Simulation summary

Ca4SeS3 [Pm-3m] by DFT-LDA (remark: doubtful: it includes the strain energy of another functional's geometry) -> energy of mixing from CaS and CaSe in the Fm-3m structure 12.72 meV/atom